Calculations on V substituting for Au in A15 Ta3Au (Pm-3n) (1 in 8) with DFT (r2SCAN) yield a cell parameter a of 5.204 Å, an average nearest-neighbor distance at the 12-coordinate dopant site of 2.839 Å and a ΔV_atom/V_atom of -0.339 %. With DFT (PBEsol), we obtain for a MgPd2As(0 0 1) slab (Cmcm) (film 3.6 angstroms in thickness) a surface energy of 1.5 J m⁻². With DFT (PBEsol), we obtain for BiSbGa2O6 (Cm) a hole conductivity effective mass (directional harmonic mean) of 1.099 m_e and a highest Γ-point phonon frequency of the simulation cell of 707.5 cm-1. With DFT (r2SCAN), we obtain for a CaIrNiP2(1 0 0) slab (I-4m2) (film 3.9 angstroms in thickness) a mean distance to the closest neighbouring atom of 2.303 Å, a vertical distance between the film's topmost and bottommost nuclei of 2.603 Å and a min. internuclear distance of 2.188 Å. With HISS, we obtain for a Sc4InC2S(11-20) slab (P-6m2) (film 8.4 angstroms in thickness) a calculated Eg of 0.0 eV. Calculations on a LaZrPd2(1 1 0) slab (P4/mmm) (film 7.1 angstroms in thickness) with hybrid DFT (HSE06) yield a work function of 3.0 eV. Calculations on TiPdIn (P-62m) with DFT (PBEsol) yield an E_form of -0.5 eV/atom. Calculations on a MnCo4Ni8(1 0 0) slab (C2/m) (film 11.7 angstroms in thickness) with DFT (r2SCAN) yield a surface energy of 2.7 J m⁻². Calculations on Fe3Ga2Ge4 (Cmcm) with hybrid DFT (HSE06) yield a DOS within ~0.4 eV of EF of 0.255 states/eV per atom, a spin polarisation of the electronic states near the Fermi level of 22.74 % and a maximum local spin moment of 2.502 Bohr magnetons. With DFT (r2SCAN), we obtain for a substitutional vanadium impurity at the Ge site in germanium dioxide (GeO2) (I4/m) (V doping level: 25%) a cell parameter a of 9.861 Å, a c-axis lattice parameter of 2.856 Å, an average nearest-neighbor distance at the 6-coordinate dopant site of 1.931 Å and a ΔV_atom/V_atom of 1.927 %. Calculations on a Li5NBr2(0 1 0) slab (Immm) (film 9.0 angstroms in thickness) with optB88-vdW (remark: doubtful: it includes the strain energy of another functional's geometry) yield a surface energy of 0.5 J m⁻². With sX-LDA, we obtain for a two-dimensional structure of Sn3Ge2S2Se8 (Cm) (2L) (remark: doubtful) a conduction band minimum below the vacuum level of 5.8 eV.